[r2SCAN+rVV10//rev-vdW-DF2] reaction 2/3 Al(CH3)3(g) + MoO2Br2(g) → Mo(s) + 2/3 AlBr3(g) + 2 CO(g) + 3 H2(g) (remark: this method missed its lab check, putting depositions too far uphill): reaction energy from total electronic energies = 3.07 eV, thermodynamic driving force as ΔG of reaction at 200 °C, each gas at 1 bar = 0.21 eV, thermodynamic driving force as ΔG of reaction at 300 °C, each gas at 1 bar = -0.26 eV, thermodynamic driving force as ΔG of reaction at 400 °C, each gas at 1 bar = -0.74 eV
[rev-vdW-DF2] reaction Ru(CH2CHCH2)2(cod)(g) + 7 N2H4(g) → Ru(s) + 14 HCN(g) + 18 H2(g), cod: 1,5-cyclooctadiene (remark: this method missed its lab check, putting depositions too far uphill): reaction energy from total electronic energies = 17.08 eV, thermodynamic driving force as ΔG of reaction at 200 °C, each gas at 1 bar = -4.11 eV, thermodynamic driving force as ΔG of reaction at 300 °C, each gas at 1 bar = -7.52 eV, thermodynamic driving force as ΔG of reaction at 400 °C, each gas at 1 bar = -10.98 eV
[r2SCAN+rVV10//rev-vdW-DF2] reaction Rh(EtCp)(CO)2(g) + 41/2 O3(g) → Rh(s) + 9 CO2(g) + 41/2 O2(g) + 9/2 H2O(g) (remark: this method missed its lab check, putting depositions too far uphill): reaction energy from total electronic energies = -79.69 eV, thermodynamic driving force as ΔG of reaction at 200 °C, each gas at 1 bar = -87.73 eV, thermodynamic driving force as ΔG of reaction at 300 °C, each gas at 1 bar = -89.48 eV, thermodynamic driving force as ΔG of reaction at 400 °C, each gas at 1 bar = -91.19 eV
[r2SCAN+rVV10//rev-vdW-DF2] the reaction IrH(PF3)4(g) + 1/4 CH3CH2OH(g) → Ir(s) + 4 PF3(g) + 1/2 CH4(g) + 1/4 H2O(g) (remark: this method missed its lab check, putting depositions too far uphill): reaction energy from total electronic energies = 2.58 eV, thermodynamic driving force as ΔG of reaction at 200 °C, each gas at 1 bar = -0.27 eV, thermodynamic driving force as ΔG of reaction at 300 °C, each gas at 1 bar = -0.82 eV, thermodynamic driving force as ΔG of reaction at 400 °C, each gas at 1 bar = -1.35 eV